DFT results

Calculations on the Ta(CH$_3$O)(NH) adsorbate on an ε-TaN(10$\bar{1}$1) slab with N termination with optB88-vdW//rev-vdW-DF2 (remark: the same calculation in rev-vdW-DF2 missed its lab check) yield a formation energy (against Ta(s), CH4(g), H2O(g), NH3(g) and H2(g)) of -2.16 eV.

With optB88-vdW//rev-vdW-DF2, we obtain for the reaction Ru(cyclo[C(C(CH3)2)CHCHC(CH3)CHCH])(chd)* → Ru(chd)* + cyclo[C(C(CH3)2)CHCHC(CH3)CHCH]* on Ru(10-11) (chd: 1,3-cyclohexadiene) (remark: this method puts whole depositions too far uphill) a reaction energy (each species adsorbed separately) of -1.08 eV.

With LDA on r2SCAN+rVV10 geometries, we obtain for a free-standing (110) film of 8 cation layers cut from polar orthorhombic (Pca21) ZrO2 (polar axis c, with 2 H2O taken up on each face per 37 Å² cell) (remark: not checked against measurements) an energy relative to the bulk monoclinic (P21/c) phase and free H2O at 0 K of 35.4 meV per cation and an energy of the crystal that it was cut from relative to the bulk monoclinic (P21/c) phase of 40.1 meV per cation.

Calculations on trichloro(cyclopentadienyl)hafnium adsorbed on β-Si3N4(0001) with 6.0 OH and 6.0 NH per nm² (1.50 nm² cell) with transition-state theory on HSE06-D3(BJ)//r2SCAN+rVV10 (remark: not checked against measurements; includes a surface proton's move; the slab has a lower form) yield a Arrhenius activation energy of molecular desorption (250 °C) of 1.22 eV, a log10 of the rate constant of molecular desorption in s⁻¹ (150 °C) of 4.3, a log10 of the rate constant of molecular desorption in s⁻¹ (250 °C) of 7.1, a log10 of the rate constant of molecular desorption in s⁻¹ (350 °C) of 8.9 and a log10 of the rate constant of molecular desorption in s⁻¹ (450 °C) of 10.3.

Calculations on the loss of one O atom from adsorbed CH$_3$C(O)CHC(CH$_2$)O to the Mo(321) surface, leaving CH$_3$C(O)CHCCH$_2$* and O* with harmonic transition-state theory on optB88-vdW//rev-vdW-DF2 (remark: the same calculation in rev-vdW-DF2 missed its lab check on barriers) yield a log10 of the forward rate constant in s⁻¹ (200 °C) of 7.6, a log10 of the forward rate constant in s⁻¹ (300 °C) of 8.6, a log10 of the forward rate constant in s⁻¹ (400 °C) of 9.4 and a log10 of the backward rate constant in s⁻¹ (300 °C, per site at unit coverages) of -3.0.

With RPBE + harmonic transition-state theory on rescaled rev-vdW-DF2 geometries and vibrations, we obtain for H diffusion toward the bulk at the Cu(110) surface (1.8 H/nm², most stable subsurface site at depth ≤ 2.15 Å → most stable site at depth 2.15–4.3 Å, no tunneling correction) a log10 of the rate constant in s⁻¹ (200 °C) of 8.3, a log10 of the rate constant in s⁻¹ (300 °C) of 9.1 and a log10 of the rate constant in s⁻¹ (400 °C) of 9.7.

With transition-state theory on CCSD(T)//PBE0-D3(BJ), we obtain for the gas-phase reaction BCl2(NHtBu) → BCl2(NH2) + Me2C=CH2 (remark: not checked against measurements) a log10 of the high-pressure rate constant in s⁻¹ (200 °C) of -19.7, a log10 of the high-pressure rate constant in s⁻¹ (300 °C) of -13.7 and a log10 of the high-pressure rate constant in s⁻¹ (400 °C) of -9.5.

With ωB97M-V//ωB97X-D3(BJ), we obtain for gaseous Ru(CNMe) (name: (methyl isocyanide)ruthenium) (remark: not checked against measurements; spin-contaminated) a vertical electron affinity of 0.29 eV.

With PBEsol, we obtain for vacancy-compensated, anion-doped Pca2₁ HfO$_2$ with N on 3.12% of anion sites and 1.56% of O sites empty (-2% biaxially strained single-domain (111) film, Hf$_{32}$O$_{61}$N$_2$ cell, axes 1 and 3 along the long axis and the fluorite-referenced polarization, respectively) (remark: not checked against measurements) an elastic constant C11 of 430 GPa, an elastic constant C22 of 407 GPa, an elastic constant C33 of 407 GPa, an elastic constant C23 of 146 GPa, an elastic constant C13 of 143 GPa and an elastic constant C12 of 180 GPa.

With PBE0-D3(BJ)//ωB97X-D3(BJ), we obtain for the gas-phase ion-pair formation e⁻ + SiBr2I2 → SiBr2I⁺ + I⁻ + e⁻ (remark: not checked against measurements) a thermochemical threshold energy at 0 K of 7.44 eV.

Calculations on the gas-phase ion-pair formation e⁻ + SiH(NMe2)3 → SiH(NMe2)2⁺ + NMe2⁻ + e⁻ with ωB97M-V//ωB97X-D3(BJ) (remark: not checked against measurements) yield a thermochemical threshold energy at 0 K of 9.06 eV.

With r2SCAN+rVV10, we obtain for perovskite SrTiO3 with 1 Bi for Sr and 1 Li for Sr in 8 formula units (lowest arrangement found, stress-free, space group P4mm, pseudocubic axes a ≤ b ≤ c) (remark: not checked against measurements) a lattice constant a of 3.881 Å, a lattice constant b of 3.881 Å, a lattice constant c of 3.957 Å, a volume per formula unit of 59.61 Å³ and a mean bond angle at the anions that join octahedra of 167.9 degrees.

Calculations on a freestanding Hf$_{0.5}$Zr$_{0.5}$O$_2$ membrane with (010) faces and 6 cation layers, derived from the monoclinic P21/c polymorph (Hf/Zr in alternate layers, double-sided adsorption, 1 H$_2$O per side, cell area 27 Å²) with r2SCAN on r2SCAN+rVV10 geometries (remark: not checked against measurements) yield an energy relative to the bulk monoclinic (P21/c) phase and free H2O at 0 K of 179.4 meV per cation.

With PBEsol, we obtain for Cl segregant at the coincidence interface between Rh(111) and β-Si$_3$N$_4$(0001) (one solute per 1.56 nm² of interface, lattice-matched at 25:3 surface cells with a 30° twist, mismatch strain of 2% and 2% taken up by Si$_3$N$_4$) (remark: the same calculation in r2SCAN missed its lab check; an idealized interface, with no sites tried inside the Si3N4) a Rice-Wang change in the work of separation per solute atom (negative if embrittling) (solute on the Rh fracture surface) of -2.68 eV.

Calculations on hexagonal SiC (4H, P6₃mc) containing 7.6×10²⁰ P atoms/cm³ in place of 1.56% of the Si atoms (periodic array of neutral dopants, site beside 4 C (quasi-cubic), at the undoped r2SCAN lattice, a competing form, moved to the site beside 4 C (hexagonal), site symmetry 3m) with r2SCAN (remark: not checked against measurements) yield an energy relative to the preferred form with site symmetry 3m of 0.04 eV, a mean nearest-neighbor distance of P of 1.827 Å, a shortest nearest-neighbor distance of P of 1.824 Å, a longest nearest-neighbor distance of P of 1.835 Å and a displacement of P from the lattice site of 0.01 Å.

With ωB97M-V/SMD//B3LYP-D4 with no outer waters, we obtain for [MoOF$_3$(HF)(H$_2$O)] (solvent: water) (distorted O$_h$, 2S+1 = 2) a spin population on Mo of 0.94.

With PBEsol, we obtain for a 6-atom Bi cluster on Si(100)-(2×1), with one H on each dimer atom (lowest form found, unreacted with the surface) (remark: the same calculation in r2SCAN+rVV10 missed its lab check; rests on an intact structure that is metastable against reacting with the surface; a cluster changed between flat and heaped in this method; the flat form isn't level) a binding energy per atom against isolated adatoms (positive if bound) of 2.03 eV, an energy to detach one atom as an isolated adatom of 2.72 eV and an energy to split into adsorbed clusters of 3 and 3 atoms of 2.89 eV.

With harmonic transition-state theory on rev-vdW-DF2, we obtain for the reaction CH3C(O)O* + O* → CH2C(O)O* + OH* on Rh(111) (remark: this method missed its lab check on barriers) a log10 of the forward rate constant in s⁻¹ (200 °C, per site at unit coverages) of -5.9, a log10 of the forward rate constant in s⁻¹ (300 °C, per site at unit coverages) of -2.8, a log10 of the forward rate constant in s⁻¹ (400 °C, per site at unit coverages) of -0.6 and a log10 of the backward rate constant in s⁻¹ (300 °C, per site at unit coverages) of 3.5.

Calculations on Ba- and Nb-codoped o-HfO$_2$ (Pca2₁), Ba at 3.12% and Nb at 6.25% of the cation sublattice (zero stress, one Hf$_{29}$Nb$_2$BaO$_{64}$ special quasirandom structure (SQS)) with PBEsol (remark: not checked against measurements) yield a lattice constant a of 5.246 Å, a lattice constant b of 5.037 Å and a lattice constant c of 5.063 Å.

Calculations on Nb$_2$B$_3$ (space group #63) with TASK (remark: not checked against measurements) yield a ballistic conductance per area (across the (111) plane) of 0.728 ×10¹⁵ S/m² and a ballistic conductance per area (mean over all planes) of 0.693 ×10¹⁵ S/m².

Calculations on hydrolysis of the Si–O bond in the SiO$_2$ cluster model Si(OH)$_3$-OSiH$_3$ by H2O in aqueous solution (in neat water with 4 additional explicit waters, associative route) with PBE0-D3(BJ)/SMD//B3LYP-D4 (remark: this method missed its lab check) yield a Gibbs energy of the reactant complex relative to the separated reactants (25 °C) of 8.6 kJ/mol, a Gibbs energy of the first transition state relative to the separated reactants (Si-O forms and 2 H transfers, 25 °C) of 80.2 kJ/mol, a Gibbs energy of the first intermediate relative to the separated reactants (adduct, 25 °C) of 76.5 kJ/mol, a Gibbs energy of the second intermediate relative to the separated reactants (adduct, 25 °C) of 76.7 kJ/mol and a Gibbs energy of the product complex relative to the separated reactants (25 °C) of 21.2 kJ/mol.

Calculations on the reaction Hf-O-H* + SiH(NMe2)3 → Hf-O-SiH(NMe2)2* + HNMe2 (next cycle's ligand exchange; following O-H* + HfCl4 → O-HfCl3* + HCl and then O-HfCl3* + H2O → O-HfCl2(OH)* + HCl and then O-HfCl2(OH)* + H2O → O-HfCl(OH)2* + HCl and then O-HfCl(OH)2* + H2O → O-Hf(OH)3* + HCl; the grafted Hf is bonded to one O and one OH of the surface) on α-cristobalite SiO2(101) with 4.9 single silanols per nm² (1.63 nm² cell) with RPBE//r2SCAN+rVV10 (remark: not checked against measurements) yield an adsorption energy before reaction (negative if bound) of 0.30 eV, a reaction energy (from the separated reactants to the separated products) of -0.67 eV, a reaction energy (from the separated reactants to the separated products, at the best site found) of -0.67 eV, a reaction energy (from the separated reactants to the adsorbed products, before desorption) of -0.23 eV and a desorption energy of the gaseous product of -0.44 eV.

With HSE06, we obtain for an O vacancy plus added NH near the interface between amorphous HfO$_2$ and the amorphous In$_2$O$_3$ beneath it (5.4 Å deep in a-HfO$_2$, measured from interface 1) (remark: one site in one model; shallow levels aren't counted; the passivant doesn't stay bonded at the defect; a nearby site is lower; a lower state of another sort isn't counted; includes a wider rearrangement of the stack) a stable charge with the Fermi level at the VBM of amorphous In2O3 of 4 e and a stable charge with the Fermi level at the CBM of amorphous In2O3 of 0.00 e.

Calculations on *C$_2$H$_6$ → *C$_2$H$_5$ + *H on the Al/Rh-terminated RhAl(110) facet with r2SCAN+rVV10//rev-vdW-DF2 (remark: not checked against measurements) yield a reaction energy (each species adsorbed separately) of 0.29 eV.

Calculations on cyclo[CH$_2$CH$_2$CH$_2$CH$_2$CH$_2$] adsorbate on the Al-terminated (100) surface of RuAl with optB88-vdW//rev-vdW-DF2 (remark: the same calculation in rev-vdW-DF2 missed its lab check on binding energies) yield a harmonic free energy of adsorption at 10 Pa (200 °C) of 0.64 eV, a harmonic free energy of adsorption at 10 Pa (300 °C) of 0.87 eV and a harmonic free energy of adsorption at 10 Pa (400 °C) of 1.09 eV.

With ωB97M-V//r2SCAN+rVV10, we obtain for the reaction Al(hfac)* + Hhfac(g) → Al(hfac)2* + H* (on O) at a top Al atom (originally bonded to 3 O) on α-Al$_2$O$_3$ (0001), clean surface (1.37 nm² slab cell) (remark: not checked against measurements; crowded by its periodic images) a reaction energy of the ligand's uptake of -2.64 eV.

Calculations on the point defect $\mathrm{H_{i}}$ in monoclinic hafnium oxide (space group #14) (total magnetization (μB): 1 for q = 0, 0 for q = -1) with HSE06 + one-dimensional multiphonon theory (remark: one charge is never the lowest (negative U); the host also self-traps holes; from an extrapolated curve; other routes probably dominate; near or past the s-wave limit, so it only shows fast capture; depends on where the coupling is taken; such values missed their lab check badly, and real capture can be far faster) yield a direct multiphonon capture cross-section at 300 K (hole capture at charge -1) of 3.7e-16 cm², a direct multiphonon capture cross-section at 150 K (hole capture at charge -1) of 2.7e-16 cm², a direct multiphonon capture cross-section at 450 K (hole capture at charge -1) of 6.9e-16 cm², a direct multiphonon capture coefficient at 300 K (hole capture at charge -1) of 2.4e-09 cm³/s and an activation energy of the capture cross-section near 300 K (hole capture at charge -1) of 0.03 eV.

Calculations on cation-deficient wurtzite GaN with 6.25% of cation sites vacant to compensate Zr on 18.8% of cation sites (zero stress, one Ga$_{36}$Zr$_9$N$_{48}$ special quasirandom structure (SQS)) with r2SCAN+rVV10 yield an effective coordination number of Ga of 4.0, a mean bond length of Ga of 1.949 Å, an effective coordination number of Zr of 4.0, a mean bond length of Zr of 2.081 Å, an effective coordination number of N of 3.7 and a mean bond length of N of 1.968 Å.

Calculations on V_Si near the interface of a pseudomorphic Si$_{0.5}$Ge$_{0.5}$ epilayer on Si(001) (d = 0.7 Å into Si from interface 1, site coordinated by 1 Ge and 3 Si atoms) with HSE06 (remark: one site in one model; one charge is only metastable; this method missed its lab check) yield a transition level above valence band of Si0.5Ge0.5 (+2/+1) of -0.41 eV, a transition level below conduction band of Si0.5Ge0.5 (+2/+1) of 1.14 eV, a transition level above valence band of Si (+2/+1) of 0.11 eV and a transition level below conduction band of Si (+2/+1) of 1.02 eV.

Calculations on B2 ScZn (space group Pm-3m) (r2SCAN structure) with PBEsol + Boltzmann transport with a constant mean free path (remark: the same calculation in r2SCAN missed its lab check; the mean Hall coefficient's sign depends on the scattering that is assumed) yield an ordinary weak-field Hall coefficient at 295 K (negative if electron-like) of 1.24 ×10⁻¹⁰ m³/C.

Calculations on the homogeneous gas-phase silylation step AlH(CH$_3$)$_2$ + SiH$_2$Cl$_2$ → Al(SiHCl$_2$)(CH$_3$)$_2$ + H$_2$ with ωB97M-V//ωB97X-D3(BJ) (remark: not checked against measurements) yield a reaction enthalpy at 298 K of 11.7 kJ/mol, a Gibbs energy of reaction at 100 °C and 1 bar of 21.0 kJ/mol, a Gibbs energy of reaction at 200 °C and 1 bar of 24.1 kJ/mol, a Gibbs energy of reaction at 300 °C and 1 bar of 27.1 kJ/mol and a Gibbs energy of reaction at 400 °C and 1 bar of 29.9 kJ/mol.

Calculations on a single Ir adatom on Ta(110) (unreacted with the surface) with RPBE (remark: the same calculation in r2SCAN+rVV10 missed its lab check) yield a binding energy against the free atom (positive if bound) of 7.61 eV.